Task: estimate the PET-MAD-S 1.6 (machine-learned potential) result for V_Pd⁰ in CaPd2Si2 in I4/mmm (relative to the pure elements, supercell of 25 atoms).
Answer: formation energy 2.13 eV

Q: What does r²SCAN give for V_Hf⁰ (site 1 of 2) in C5Hf2Si3 in P3m1 (relative to the pure elements, supercell of 30 atoms)?
A: The formation energy is 8.32 eV.

Q: What does PBEsol+D3 give for V_As⁰ in AsGa3Sb2 in I-4m2 (relative to the pure elements, supercell of 30 atoms) (remark: doubtful: it includes the strain energy of another functional's geometry)?
A: The formation energy is 3.14 eV.

Q: What does DFT-LDA give for N_C⁰ in CN2Nb3 in P-6m2 (relative to the pure elements, supercell of 24 atoms) (remark: doubtful: it includes the strain energy of another functional's geometry)?
A: The formation energy is -2.56 eV.

Q: What does CHGNet 0.3.0 (machine-learned potential) give for a neutral Ge vacancy (site 2 of 2) in R8 Ge in R-3 (32-atom cell, from the pure elements)?
A: The formation energy is 0.23 eV.

Task: estimate the GGA-PBEsol result for V_N⁰ (site 2 of 3) in CHf3N3Zr in Pmm2 (relative to the pure elements, supercell of 32 atoms).
Answer: formation energy 3.84 eV

Q: What does PET-OMat-S (machine-learned potential) give for V_Ti⁰ in Al2C2Mo3Ti in P3m1 (relative to the pure elements, supercell of 32 atoms)?
A: The formation energy is 3.97 eV.

Q: What does GGA-PBEsol give for V_Mo⁰ in MoN2Ru in P6_3/mmc (relative to the pure elements, supercell of 32 atoms)?
A: The formation energy is 1.31 eV.

Task: estimate the RPBE result for V_N⁰ (next to 4 In and 2 Y) in InN3Y2 in I4/mmm (relative to the pure elements, supercell of 30 atoms) (remark: doubtful: it includes the strain energy of another functional's geometry).
Answer: formation energy 1.08 eV

Q: What does GGA-PBEsol give for V_Ge⁰ in C3GeSi4 in P-43m (relative to the pure elements, supercell of 32 atoms) (remark: doubtful: it includes the strain energy of another functional's geometry)?
A: The formation energy is 1.54 eV.

Task: estimate the PBE+D4 result for a neutral In vacancy (4-fold site) in In2CS in R3m (28-atom cell, from the pure elements) (remark: doubtful: it includes the strain energy of another functional's geometry).
Answer: formation energy 2.22 eV

Q: What does GGA-PBEsol give for V_Ag⁰ (site 2 of 2) in Ag3BiIn2O6 in C2/m (relative to the pure elements, supercell of 36 atoms)?
A: The formation energy is 1.00 eV.

Task: estimate the PW91 result for O_i⁰ in rutile IrO2 (in the iridium-rich limit, using a cell of 24 atoms) (remark: doubtful: it includes the strain energy of another functional's geometry).
Answer: formation energy 4.97 eV

Task: estimate the GGA-PBEsol result for a neutral Pt-on-S antisite in KPt2S3 in R-3m (24-atom cell, from the pure elements).
Answer: formation energy 2.86 eV

Q: What does MACE-MPA-0+D3(BJ) (machine-learned potential) give for Zr_Hf⁰ (site 1 of 2) in Hf3O8Zr in I-42m (relative to the pure elements, supercell of 24 atoms)?
A: The formation energy is 0.63 eV.

Task: estimate the DFT-LDA result for K_Na⁰ in I2KNa in R-3m (relative to the pure elements, supercell of 28 atoms) (remark: doubtful: it includes the strain energy of another functional's geometry).
Answer: formation energy -0.53 eV

Task: estimate the rSCAN result for Cu_i⁰ in Mo2SSeTe2 in P3m1 (relative to the pure elements, supercell of 24 atoms) (remark: doubtful: it includes the strain energy of another functional's geometry).
Answer: formation energy 1.52 eV

Task: estimate the GGA-PBEsol result for a neutral C vacancy (next to 6 Zr) in HfZr3C4 in P4/mmm (32-atom cell, from the pure elements).
Answer: formation energy 1.25 eV

Q: What does MACE-MPA-0 (machine-learned potential) give for V_Sn⁰ (site 1 of 2) in GeO8Sn3 in Cmmm (relative to the pure elements, supercell of 48 atoms)?
A: The formation energy is 10.66 eV.

Task: estimate the DFT-LDA result for a neutral Mg vacancy (site 2 of 4) in Mg4Se3Te in Cm (32-atom cell, from the pure elements) (remark: doubtful: it includes the strain energy of another functional's geometry).
Answer: formation energy 4.01 eV

Q: What does GGA-PBE give for C_N⁰ in CNZr2 in P4/mmm (relative to the pure elements, supercell of 32 atoms) (remark: doubtful: it includes the strain energy of another functional's geometry)?
A: The formation energy is 1.72 eV.

Task: estimate the GGA-PBEsol result for a neutral Ga interstitial in Ga5AlAsSb5 in Pmm2 (24-atom cell, from the pure elements) (remark: doubtful).
Answer: formation energy 1.26 eV

Task: estimate the GGA-PBE result for V_Zr⁰ in Hf3N5Zr2 in R-3m (relative to the pure elements, supercell of 30 atoms) (remark: doubtful).
Answer: formation energy 2.67 eV

Task: estimate the DFT-LDA result for a neutral In interstitial in ScInO3 in R32 (40-atom cell, from the pure elements) (remark: doubtful: it includes the strain energy of another functional's geometry).
Answer: formation energy 5.42 eV